Relaxed structures from a DFT study of these cases:
- Pt on Si's site with added H near the interface of Si3N4 on Si(001)
- Pt on Si's site near the interface of Si3N4 on Si(001)

They can include metastable forms and reference structures, such as a clean host or a free molecule. Learned potentials proposed many of the starting structures, and made any amorphous part.

A periodic cell (H18N72PtSi162, charge -3, net moment 1 μB), relaxed in r2SCAN:
253
Lattice="11.5491 0 0 0 11.5491 0 0.5542 0.4135 28.1478" pbc="T T T"
N 6.863 3.531 0.025
Si 6.565 8.949 0.039
N 11.398 5.028 0.091
N 6.559 10.637 0.117
H 0.122 5.981 0.3
N 4.041 3.927 0.464
N 4.159 0.226 0.567
Si 9.713 0.457 0.799
Si 9.92 4.557 0.983
Si 9.72 8.468 0.967
Si 2.482 3.457 1.148
Si 5.643 3.793 1.215
Si 2.551 11.517 1.235
Si 2.819 7.716 1.316
Si 5.646 11.412 1.409
Si 5.213 7.825 1.535
Si 9.966 2.364 2.223
Si 2.129 5.658 2.342
Si 9.77 6.389 2.375
Si 5.885 5.802 2.507
Si 9.631 10.201 2.478
Si 5.993 1.911 2.58
Si 2.169 9.629 2.564
Si 2.268 1.8 2.705
Si 5.711 9.67 2.917
Si 8.035 2.152 3.731
Si 0.188 6.045 3.698
Si 0.201 2.137 3.792
Si 7.872 6.041 3.77
Si 0.106 9.873 3.754
Si 3.968 5.762 3.89
Si 7.818 9.838 3.938
Si 4.145 1.919 4.061
Si 3.84 9.72 4.216
Si 0.183 4.1 5.114
Si 7.93 4.07 5.122
Si 0.174 7.917 5.13
Si 0.169 0.203 5.189
Si 7.889 0.248 5.222
Si 7.848 7.88 5.231
Si 4.047 3.917 5.308
Si 3.949 7.69 5.323
Si 4.005 0.104 5.495
Si 9.829 4.05 6.523
Si 9.811 7.85 6.525
Si 9.81 0.141 6.584
Si 2.06 4.016 6.572
Si 6.022 4.017 6.57
Si 2.018 7.832 6.616
Si 5.934 7.824 6.603
Si 2.012 0.179 6.693
Si 6.012 0.163 6.69
Si 9.811 2.11 7.886
Si 9.811 5.963 7.924
Si 9.812 9.733 7.946
Si 2.037 2.131 7.989
Si 5.977 2.124 7.984
Si 2.051 5.92 7.968
Si 5.971 5.92 7.968
Si 2.065 9.745 7.988
Si 5.975 9.734 7.987
Si 4.007 2.131 9.3
Si 7.928 2.108 9.297
Si 11.665 2.112 9.328
Si 4.009 5.935 9.294
Si 7.9 5.943 9.314
Si 11.696 5.937 9.334
Si 4.019 9.749 9.319
Si 7.899 9.699 9.343
Si 11.711 9.718 9.367
Si 4.021 0.158 10.604
Si 7.908 11.691 10.593
Si 11.721 11.7 10.637
Si 3.994 4.049 10.682
Si 7.907 4.032 10.668
Si 11.669 4.036 10.683
Si 4.016 7.821 10.72
Si 7.853 7.797 10.778
Si 11.747 7.801 10.787
Si 5.977 0.183 11.906
Si 2.105 0.204 11.971
Si 2.038 4.032 12.012
Si 5.966 4.005 11.975
Si 9.803 11.666 11.982
Si 9.791 4.045 12.089
Si 9.797 7.768 12.131
Si 2.148 7.807 12.183
Si 5.89 7.785 12.162
Si 9.807 2.049 13.304
Si 2.261 2.123 13.322
Si 5.778 2.075 13.261
Si 5.926 9.864 13.312
Si 9.802 9.751 13.375
Si 2.139 9.867 13.369
Si 5.868 5.786 13.527
Si 2.127 5.822 13.562
Si 9.793 5.894 13.612
Si 7.783 2.006 14.484
Si 11.803 2.024 14.552
Si 7.847 9.739 14.677
Si 11.737 9.78 14.715
Si 4.06 10.132 14.711
Pt 4.05 2.517 14.773
Si 3.993 4.979 14.778
Si 7.777 5.828 14.923
Si 11.778 5.91 14.988
Si 4.114 8.166 15.881
Si 7.825 11.731 15.919
Si 11.691 11.742 16.01
Si 4.036 0.532 16.064
Si 7.824 3.716 16.067
Si 11.752 3.773 16.094
Si 7.716 7.87 16.15
Si 0.338 7.979 16.253
Si 3.968 3.754 16.825
H 9.611 9.768 17.138
Si 9.697 0.681 17.241
Si 9.794 3.159 17.254
Si 9.737 8.273 17.266
Si 2.059 0.272 17.399
Si 5.811 8.593 17.433
Si 2.467 8.726 17.373
Si 5.981 11.732 17.382
Si 6.141 3.229 17.672
Si 1.822 3.317 17.776
N 6.049 10.173 18.197
N 2.142 10.282 18.281
N 1.604 1.645 18.512
N 6.306 1.558 18.482
N 2.799 7.489 18.586
H 6.386 6.73 18.761
N 5.666 7.447 18.768
N 9.811 4.003 18.875
H 11.593 7.217 18.92
H 6.828 10.127 18.863
N 6.673 4.358 18.975
N 1.329 4.549 18.982
Si 4.203 6.879 19.417
N 11.138 9.898 19.433
Si 9.929 11.16 19.36
N 4.035 5.15 19.497
Si 1.373 7.381 19.537
Si 9.837 8.708 19.578
Si 8.241 4.077 19.673
Si 11.331 4.257 19.764
Si 1.253 10.173 19.775
Si 0.759 1.369 20.046
N 8.755 10.072 20.099
N 10.647 0.857 20.244
Si 6.43 1.702 20.212
Si 5.394 4.332 20.198
Si 2.473 4.939 20.271
H 10.024 1.647 20.375
N 7.839 2.627 20.635
N 1.626 8.773 20.58
N 5.124 2.733 20.719
N 0.48 2.92 20.668
N 1.748 6.376 20.83
N 1.575 11.551 20.831
H 3.995 10.241 20.879
N 9.319 7.771 20.991
H 6.165 8.733 20.97
N 8.403 5.058 21.1
N 4.171 7.208 21.217
N 10.96 5.078 21.288
N 6 0.581 21.517
Si 2.588 7.756 21.531
H 6.515 5.823 21.632
Si 8.366 9.229 21.57
N 5.792 5.117 21.702
Si 9.603 6.159 21.679
N 6.636 9.237 21.724
N 3.077 4.402 21.831
N 3.993 10.411 21.887
Si 11.248 3.495 22.046
Si 8.302 3.6 21.998
Si 4.893 1.813 22.152
Si 4.286 5.729 22.211
Si 2.651 11.49 22.218
Si 5.71 10.587 22.275
N 3.179 1.589 22.373
N 9.787 2.792 22.404
H 11.601 8.706 22.402
Si 2.506 3.122 22.831
H 11.03 11.579 22.795
N 11.318 7.99 23.062
N 2.419 8.091 23.127
N 0.822 3.05 23.224
N 8.967 9.551 23.225
N 9.289 6.43 23.422
N 7.99 3.816 23.721
N 5.444 2.041 23.822
Si 9.82 8.098 23.815
N 2.108 10.853 23.815
N 10.896 11.534 23.807
N 8.226 0.952 23.864
Si 9.105 2.425 23.911
N 4.216 5.958 23.929
Si 1.112 7.445 23.936
N 6.058 10.826 23.998
N 1.357 5.803 24.108
H 4.437 7.93 24.238
Si 9.232 11.085 24.167
Si 2.675 9.262 24.317
Si 6.589 0.886 24.437
N 3.08 3.535 24.381
H 0.588 5.286 24.52
Si 8.395 5.335 24.476
Si 2.826 5.21 24.747
N 4.306 8.825 24.701
Si 11.984 2.747 24.84
Si 0.803 11.545 24.769
N 7.042 6.302 24.893
Si 5.493 5.642 25.018
N 10.277 2.51 25.084
Si 4.466 2.801 25.065
N 1.415 8.443 25.338
Si 5.564 9.775 25.278
N 1.293 1.49 25.537
N 10.102 8.401 25.549
N 5.241 4.14 25.795
N 8.813 10.838 25.85
N 11.948 4.085 25.909
N 9.12 4.894 26.014
N 11.884 10.722 26.144
N 6.581 1.01 26.186
N 3.928 1.732 26.312
Si 10.308 3.727 26.253
N 6.989 8.84 26.279
Si 11.666 9.043 26.257
Si 8.824 9.226 26.347
Si 6.77 7.076 26.446
N 2.816 5.339 26.494
N 4.758 10.582 26.519
N 5.196 6.519 26.579
Si 2.308 1.717 26.937
Si 5.041 0.637 26.996
H 4.045 10.039 26.988
Si 8.005 11.937 27.025
Si 4.444 5.061 27.074
Si 1.419 4.575 27.162
H 10.258 3.261 27.636
Si 8.587 5.085 27.682
N 7.795 6.585 27.69
Si 11.998 11.08 27.822
N 9.037 1.327 27.896
N 2.059 3.179 27.937
H 2.992 8.31 28.032
N 11.606 9.251 28.024
N 2.042 11.881 27.989
H 7.758 2.977 28.117
H 8.388 7.314 28.075
N 8.847 9.002 28.057

A periodic cell (H18N72PtSi162, charge -2), relaxed in r2SCAN:
253
Lattice="11.5491 0 0 0 11.5491 0 0.5542 0.4135 28.1478" pbc="T T T"
N 6.862 3.531 0.027
Si 6.565 8.95 0.039
N 11.399 5.028 0.094
N 6.56 10.638 0.121
H 0.114 5.986 0.292
N 4.039 3.929 0.466
N 4.158 0.226 0.57
Si 9.714 0.458 0.798
Si 9.92 4.557 0.983
Si 9.72 8.469 0.966
Si 2.481 3.458 1.148
Si 5.642 3.794 1.216
Si 2.55 11.517 1.236
Si 2.815 7.717 1.316
Si 5.646 11.412 1.411
Si 5.21 7.827 1.534
Si 9.964 2.364 2.222
Si 2.126 5.659 2.341
Si 9.768 6.389 2.374
Si 5.883 5.805 2.506
Si 9.629 10.203 2.477
Si 5.991 1.912 2.579
Si 2.164 9.629 2.565
Si 2.265 1.8 2.706
Si 5.708 9.67 2.919
Si 8.033 2.154 3.729
Si 0.184 6.045 3.696
Si 0.197 2.136 3.792
Si 7.871 6.044 3.768
Si 0.101 9.871 3.755
Si 3.965 5.764 3.888
Si 7.816 9.84 3.937
Si 4.143 1.92 4.06
Si 3.836 9.722 4.215
Si 0.178 4.1 5.11
Si 7.926 4.073 5.117
Si 0.168 7.915 5.131
Si 0.163 0.202 5.189
Si 7.884 0.251 5.22
Si 7.846 7.885 5.229
Si 4.044 3.919 5.304
Si 3.946 7.692 5.32
Si 4 0.105 5.494
Si 9.824 4.051 6.518
Si 9.805 7.851 6.529
Si 9.801 0.142 6.585
Si 2.056 4.019 6.566
Si 6.019 4.021 6.564
Si 2.014 7.833 6.611
Si 5.932 7.828 6.597
Si 2.006 0.18 6.689
Si 6.007 0.165 6.686
Si 9.803 2.115 7.882
Si 9.796 5.96 7.923
Si 2.03 2.134 7.98
Si 5.972 2.128 7.976
Si 2.044 5.922 7.961
Si 5.967 5.924 7.96
Si 2.06 9.745 7.983
Si 5.971 9.736 7.983
Si 9.809 9.735 7.951
Si 4 2.135 9.287
Si 7.919 2.107 9.293
Si 11.66 2.121 9.321
Si 4.005 5.944 9.28
Si 7.884 5.931 9.32
Si 11.685 5.951 9.321
Si 4.014 9.748 9.309
Si 7.892 9.69 9.343
Si 11.712 9.731 9.371
Si 4.026 0.16 10.585
Si 11.731 0.17 10.64
Si 7.924 11.687 10.58
Si 7.879 4.018 10.683
Si 3.98 4.057 10.661
Si 11.638 4.053 10.663
Si 4.007 7.822 10.714
Si 7.843 7.784 10.781
Si 11.736 7.81 10.782
Si 5.988 11.693 11.877
Si 2.129 0.242 11.969
Si 5.923 3.969 11.991
Si 2.013 4.093 11.971
Si 9.811 11.667 11.981
Si 9.774 4.049 12.088
Si 9.788 7.769 12.129
Si 2.139 7.837 12.175
Si 5.874 7.754 12.164
Si 5.764 2.002 13.254
Si 9.813 2.053 13.298
Si 2.269 2.211 13.278
Si 5.946 9.836 13.299
Si 9.809 9.753 13.371
Si 2.141 9.899 13.363
Si 5.835 5.75 13.547
Si 2.083 5.854 13.554
Si 9.765 5.896 13.608
Si 7.778 1.985 14.493
Si 11.823 2.055 14.557
Si 7.859 9.726 14.676
Si 11.744 9.795 14.71
Si 4.081 10.139 14.679
Pt 4.044 2.493 14.775
Si 3.919 5.083 14.86
Si 7.757 5.811 14.93
Si 11.745 5.927 14.986
Si 4.134 8.193 15.889
Si 7.853 11.713 15.925
Si 11.712 11.758 15.999
Si 4.108 0.519 16.091
Si 7.818 3.7 16.072
Si 11.732 3.795 16.098
Si 7.733 7.855 16.149
Si 0.332 7.992 16.247
Si 3.95 3.711 16.83
H 9.6 9.769 17.132
Si 9.721 0.681 17.243
Si 9.789 3.156 17.263
Si 9.743 8.277 17.274
Si 2.073 0.285 17.397
Si 5.846 8.571 17.445
Si 2.456 8.718 17.369
Si 6.032 11.706 17.41
Si 6.148 3.207 17.687
Si 1.794 3.325 17.777
N 6.081 10.147 18.214
N 2.151 10.286 18.262
N 6.324 1.543 18.494
N 1.609 1.654 18.505
N 2.801 7.479 18.571
H 6.385 6.691 18.76
N 5.671 7.415 18.757
N 9.807 4.001 18.876
H 11.599 7.22 18.913
H 6.848 10.093 18.894
N 6.669 4.348 18.974
N 1.324 4.554 18.98
Si 4.202 6.866 19.413
N 11.15 9.896 19.425
Si 9.942 11.158 19.365
N 4.03 5.137 19.485
Si 1.378 7.377 19.535
Si 9.845 8.71 19.585
Si 8.238 4.075 19.68
Si 11.326 4.258 19.77
Si 1.266 10.175 19.768
Si 0.769 1.372 20.051
N 8.767 10.075 20.101
N 10.658 0.86 20.24
Si 6.437 1.696 20.228
Si 5.387 4.323 20.201
Si 2.471 4.935 20.276
H 10.034 1.645 20.387
N 7.841 2.629 20.64
N 1.646 8.773 20.564
N 5.123 2.723 20.717
N 0.486 2.924 20.668
N 1.751 6.376 20.827
N 1.59 11.552 20.819
H 4.005 10.247 20.878
N 9.321 7.771 20.988
H 6.163 8.717 20.987
N 8.404 5.06 21.101
N 4.174 7.202 21.208
N 10.96 5.078 21.288
N 6.005 0.577 21.524
Si 2.594 7.757 21.529
H 6.518 5.814 21.627
Si 8.371 9.229 21.575
N 5.791 5.113 21.697
Si 9.605 6.161 21.683
N 6.642 9.236 21.725
N 3.081 4.4 21.83
N 3.998 10.409 21.888
Si 8.306 3.602 22.004
Si 11.252 3.495 22.05
Si 4.894 1.809 22.158
Si 4.289 5.727 22.214
Si 2.657 11.487 22.221
Si 5.714 10.582 22.284
N 3.18 1.588 22.374
N 9.79 2.792 22.404
H 11.601 8.731 22.431
Si 2.509 3.12 22.836
H 11.031 11.58 22.797
N 11.318 7.986 23.057
N 2.42 8.092 23.123
N 0.825 3.049 23.225
N 8.972 9.552 23.225
N 9.292 6.43 23.424
N 7.993 3.817 23.723
N 5.446 2.04 23.825
Si 9.823 8.097 23.82
N 2.108 10.851 23.812
N 10.898 11.534 23.808
N 8.227 0.951 23.865
Si 9.107 2.424 23.914
N 4.219 5.958 23.929
Si 1.114 7.443 23.933
N 6.061 10.824 24.003
N 1.36 5.801 24.103
H 4.439 7.928 24.242
Si 9.234 11.086 24.171
Si 2.676 9.26 24.318
Si 6.591 0.885 24.442
N 3.084 3.536 24.382
H 0.592 5.285 24.52
Si 8.397 5.336 24.48
Si 2.828 5.21 24.749
N 4.308 8.826 24.701
Si 11.986 2.747 24.843
Si 0.805 11.545 24.77
N 7.044 6.304 24.894
Si 5.496 5.643 25.021
N 10.279 2.511 25.086
Si 4.469 2.801 25.069
N 1.415 8.441 25.334
Si 5.565 9.774 25.284
N 1.296 1.49 25.537
N 10.104 8.401 25.551
N 5.243 4.141 25.797
N 11.95 4.087 25.908
N 8.815 10.839 25.852
N 9.121 4.894 26.017
N 11.889 10.721 26.144
N 6.581 1.01 26.189
N 3.929 1.734 26.315
Si 10.31 3.729 26.255
N 6.989 8.841 26.281
Si 11.668 9.042 26.258
Si 8.825 9.227 26.35
Si 6.771 7.077 26.449
N 2.817 5.341 26.494
N 4.757 10.581 26.522
N 5.197 6.521 26.58
Si 2.31 1.718 26.939
Si 5.041 0.637 26.999
H 4.042 10.04 26.99
Si 8.006 11.938 27.028
Si 4.444 5.063 27.075
Si 1.42 4.577 27.163
H 10.264 3.262 27.639
Si 8.587 5.085 27.684
N 7.794 6.585 27.694
Si 12 11.08 27.822
N 9.037 1.33 27.898
N 2.059 3.18 27.939
H 2.987 8.311 28.033
N 11.607 9.251 28.026
N 2.042 11.882 27.991
H 7.758 2.977 28.119
H 8.39 7.314 28.077
N 8.847 9.002 28.06

A periodic cell (H18N72PtSi162, charge +2), relaxed in r2SCAN:
253
Lattice="11.5491 0 0 0 11.5491 0 0.5542 0.4135 28.1478" pbc="T T T"
N 6.866 3.526 0.03
N 11.411 5.026 0.09
Si 6.573 8.948 0.05
N 6.565 10.637 0.125
H 0.107 5.995 0.262
N 4.044 3.936 0.461
N 4.164 0.219 0.572
Si 9.723 0.455 0.799
Si 9.934 4.552 0.98
Si 9.73 8.464 0.972
Si 2.487 3.46 1.145
Si 5.646 3.796 1.215
Si 2.556 11.518 1.24
Si 2.818 7.723 1.331
Si 5.652 11.412 1.415
Si 5.216 7.831 1.549
Si 9.974 2.364 2.222
Si 2.129 5.661 2.348
Si 9.776 6.385 2.378
Si 5.889 5.804 2.513
Si 9.637 10.2 2.488
Si 5.996 1.914 2.582
Si 2.165 9.633 2.582
Si 2.272 1.804 2.708
Si 5.721 9.673 2.936
Si 8.041 2.155 3.73
Si 0.186 6.047 3.705
Si 0.204 2.139 3.794
Si 7.88 6.043 3.774
Si 0.098 9.874 3.776
Si 3.97 5.764 3.891
Si 7.831 9.84 3.96
Si 4.149 1.923 4.059
Si 3.842 9.727 4.225
Si 0.183 4.101 5.115
Si 7.932 4.073 5.121
Si 0.163 0.215 5.203
Si 7.896 0.263 5.233
Si 0.163 7.913 5.152
Si 4.048 3.92 5.304
Si 3.95 7.69 5.323
Si 7.856 7.875 5.25
Si 4.004 0.114 5.499
Si 9.829 4.052 6.526
Si 9.808 0.17 6.615
Si 2.063 4.024 6.564
Si 6.021 4.025 6.562
Si 2.018 7.835 6.617
Si 5.932 7.827 6.603
Si 9.808 7.841 6.573
Si 2.01 0.192 6.695
Si 6.012 0.176 6.69
Si 9.808 2.147 7.928
Si 2.037 2.147 7.985
Si 5.973 2.141 7.98
Si 2.053 5.92 7.964
Si 5.965 5.92 7.965
Si 9.81 5.925 7.967
Si 5.97 9.743 7.976
Si 2.062 9.754 7.977
Si 9.803 9.756 7.966
Si 4.004 2.149 9.293
Si 7.898 2.146 9.325
Si 7.87 5.933 9.336
Si 4.005 5.953 9.289
Si 4.014 9.751 9.301
Si 11.69 2.146 9.358
Si 11.725 5.915 9.36
Si 7.874 9.716 9.35
Si 11.718 9.723 9.364
Si 4.011 0.17 10.57
Si 7.897 0.174 10.593
Si 11.701 0.168 10.619
Si 7.866 4.043 10.746
Si 3.991 4.064 10.68
Si 4.008 7.834 10.711
Si 11.719 4.037 10.773
Si 7.859 7.803 10.763
Si 11.729 7.799 10.769
Si 5.938 0.186 11.897
Si 2.107 11.718 11.935
Si 9.792 11.66 11.971
Si 2.146 4.087 12.143
Si 5.868 4.092 12.085
Si 9.79 4.071 12.11
Si 2.125 7.812 12.147
Si 5.897 7.808 12.125
Si 9.791 7.77 12.116
Si 2.15 2.05 13.329
Si 5.86 2.071 13.283
Si 9.797 2.052 13.254
Si 9.791 9.748 13.35
Si 2.062 9.847 13.333
Si 5.976 9.86 13.278
Si 5.855 5.908 13.622
Si 9.79 5.916 13.611
Si 2.142 5.929 13.665
Si 7.829 2.015 14.541
Si 4.038 10.108 14.546
Si 11.731 2.018 14.606
Pt 4.02 2.319 14.731
Si 7.863 9.734 14.672
Si 11.695 9.781 14.711
Si 7.803 5.853 14.941
Si 11.745 5.931 15.008
Si 4.012 5.99 15.22
Si 7.873 11.713 15.913
Si 4.107 8.312 15.966
Si 11.612 11.725 16.016
Si 4.005 0.424 16.051
Si 7.845 3.745 16.075
Si 11.706 3.793 16.094
Si 7.767 7.88 16.155
Si 11.816 7.993 16.25
H 9.595 9.809 17.138
Si 9.676 0.685 17.306
Si 9.781 3.15 17.292
Si 9.728 8.322 17.322
Si 1.957 0.277 17.39
Si 3.974 4.263 17.378
Si 5.898 8.573 17.442
Si 2.335 8.712 17.374
Si 6.054 11.744 17.365
Si 6.2 3.215 17.684
Si 1.742 3.308 17.768
N 6.032 10.179 18.154
N 2.115 10.284 18.235
N 1.592 1.65 18.491
N 6.315 1.556 18.46
N 2.754 7.432 18.503
N 5.63 7.411 18.709
N 9.797 4.001 18.877
N 1.273 4.553 18.935
H 6.43 6.831 18.943
H 11.567 7.195 18.878
H 6.704 10.151 18.931
N 6.689 4.346 18.958
N 4.005 5.045 19.232
Si 4.162 6.867 19.361
N 11.136 9.904 19.433
Si 9.925 11.164 19.425
Si 1.339 7.346 19.511
Si 9.822 8.723 19.628
Si 8.245 4.073 19.701
Si 11.296 4.256 19.778
Si 1.25 10.17 19.782
Si 0.773 1.372 20.078
N 8.753 10.085 20.14
N 10.665 0.88 20.248
Si 6.445 1.672 20.229
Si 5.4 4.27 20.166
Si 2.401 4.889 20.253
H 10.041 1.649 20.472
N 1.652 8.741 20.509
N 7.838 2.622 20.629
N 5.115 2.689 20.678
N 0.517 2.943 20.663
N 1.729 6.343 20.79
H 4.036 10.304 20.847
N 1.598 11.541 20.807
N 9.297 7.76 20.987
H 6.147 8.68 21.016
N 8.399 5.051 21.112
N 4.131 7.122 21.119
N 10.951 5.073 21.283
N 6.009 0.551 21.499
H 6.524 5.791 21.541
Si 2.571 7.733 21.509
N 5.762 5.126 21.594
Si 8.36 9.216 21.62
N 3.115 4.374 21.747
Si 9.603 6.16 21.705
N 6.631 9.209 21.739
N 4.003 10.394 21.865
Si 8.319 3.585 22.016
Si 11.26 3.494 22.062
Si 4.902 1.782 22.154
Si 4.283 5.701 22.198
Si 2.668 11.468 22.231
N 3.187 1.574 22.34
Si 5.713 10.562 22.301
N 9.802 2.771 22.387
H 11.601 8.803 22.534
Si 2.524 3.103 22.813
H 11.04 11.562 22.803
N 11.32 7.97 23.04
N 2.432 8.078 23.095
N 0.846 3.045 23.213
N 8.981 9.534 23.24
N 9.31 6.415 23.432
N 8.005 3.803 23.717
N 5.459 2.025 23.804
Si 9.837 8.081 23.846
N 2.118 10.835 23.799
N 10.911 11.517 23.813
N 8.24 0.936 23.855
Si 9.121 2.404 23.916
N 4.24 5.943 23.892
Si 1.123 7.426 23.922
N 6.068 10.816 24.001
N 1.382 5.782 24.061
H 4.461 7.918 24.23
Si 9.248 11.076 24.188
N 3.117 3.534 24.336
Si 2.689 9.243 24.313
Si 6.606 0.874 24.446
H 0.622 5.27 24.505
Si 8.407 5.323 24.493
Si 2.843 5.199 24.736
N 4.323 8.82 24.676
Si 12.004 2.743 24.84
Si 0.82 11.537 24.775
N 7.058 6.3 24.882
Si 5.511 5.641 25.013
N 10.299 2.508 25.074
Si 4.486 2.792 25.06
N 1.424 8.428 25.314
Si 5.575 9.763 25.292
N 1.318 1.486 25.525
N 10.118 8.396 25.561
N 5.251 4.139 25.779
N 11.965 4.091 25.889
N 8.827 10.835 25.861
N 9.129 4.879 26.019
N 11.917 10.708 26.147
N 6.59 1.003 26.186
N 3.94 1.733 26.307
Si 10.327 3.723 26.254
N 6.996 8.838 26.283
Si 11.687 9.031 26.265
Si 6.78 7.075 26.445
Si 8.836 9.222 26.362
N 2.827 5.331 26.472
N 4.754 10.577 26.514
N 5.201 6.519 26.558
Si 2.322 1.716 26.941
Si 5.047 0.63 26.998
H 4.051 10.033 26.997
Si 8.015 11.937 27.036
Si 4.455 5.059 27.065
Si 1.429 4.577 27.155
H 10.298 3.253 27.637
Si 8.591 5.078 27.688
N 7.798 6.579 27.691
Si 12.013 11.073 27.827
N 9.047 1.331 27.901
N 2.068 3.183 27.934
H 2.991 8.319 28.048
N 11.619 9.243 28.03
N 2.05 11.885 27.996
H 7.761 2.972 28.125
H 8.39 7.308 28.08
N 8.854 8.997 28.07
